DFT results

Ge₂O₆Sn in C222 / PBE+D3 / mean electron mass: 0.38 electron masses
ordered Sn₀.₇₅Ge₀.₂₅O₂ in C2/m, +3% biaxial strain parallel to (001) / PBEsol / mean electron mass: 0.16 electron masses
Ta2O5 in Cmmm, +0.5% biaxial strain in the (100) plane / r2SCAN (remark: doubtful) / mean electron mass: 0.43 electron masses
yttrium lutetium oxide (YLuO₃) in R3̄c / LDA / mean electron mass: 0.48 electron masses
SrPbTi2O6 in P4/mmm, +2% biaxial strain in the (001) plane / PBE (remark: doubtful) / mean electron mass: 0.68 electron masses
Al₂AsGa₂P₃ in Pm / r2SCAN (remark: doubtful) / mean electron mass: 0.30 electron masses
SnGeO2 in P4/nmm, -0.8% biaxial strain in the (001) plane / rev-vdW-DF2 / mean electron mass: 0.29 electron masses
GaAl2As3 in P3m1, +1.6% uniaxial strain along [1-100], other dimensions held / MS2 / mean electron mass: 0.10 electron masses
Mg₄O₈SiSn in P3m1 / revTPSS / mean electron mass: 0.41 electron masses
ordered Ge₀.₃₁₂₅Si₀.₆₈₇₅ in Pm, +1% biaxial strain parallel to (001) / PBE / mean electron mass: 0.28 electron masses
InGaN2 in P3m1, +1.5% uniaxial strain along [1-100] / PW91 / mean electron mass: 0.06 electron masses
GeSi3O8 in P3 / r²SCAN+D3(BJ) / mean electron mass: 0.62 electron masses
Pb₄SSe₂Te in Pmm2, -3% biaxial strain parallel to (001) / rev-vdW-DF2 (remark: doubtful: the gap is so narrow that the bands may be inverted) / mean electron mass: 0.41 electron masses
TaSbO5 in I4mm, at 5 GPa / r2SCAN / mean electron mass: 1.24 electron masses
yttrium gallium aluminum nitride (YGa₃Al₂N₆) in Cm / r2SCAN / mean electron mass: 0.23 electron masses
SSeSn, 2D sheet, uniaxially strained by -1.2% along a shortest lattice vector / GLLB-SC / mean electron mass: 0.36 electron masses
BMg₂O₆V in R3 / PBE / mean electron mass: 2.89 electron masses
CsNiO₉P₃ in R3 / optB86b-vdW+U (remark: doubtful) / mean electron mass: 5.19 electron masses
Br₂IRb in P4/mmm / LDA (remark: doubtful) / mean electron mass: 0.15 electron masses
indium gallium aluminum oxide (InGaAl₂O₆) in R3 / PBE / mean electron mass: 0.28 electron masses
ordered Ga₀.₅Al₀.₅N in P3m1, +2% biaxial strain parallel to (0001) / PBE / mean electron mass: 0.25 electron masses
gallium scandium aluminum oxide (Ga₂ScAlO₆) in P1, +1% biaxial strain parallel to (100) / PBEsol / mean electron mass: 0.34 electron masses
PX-phase O₃PbTi / PBE / mean electron mass: 1.11 electron masses
InScO3 in P63/mmc / PBE / mean electron mass: 0.31 electron masses